First-principles data

Q: What does CAM-B3LYP give for Cu2CdGeS2Se2 [Fmm2]?
A: The calculated smallest direct gap is 3.870 eV, the shear modulus (Hill average) is 30.13 GPa, the Young's modulus (Hill average) is 78.26 GPa, the Poisson's ratio (Hill average) is 0.299, the longitudinal speed of sound in a polycrystal is 4.561 km/s and the transverse speed of sound in a polycrystal is 2.444 km/s.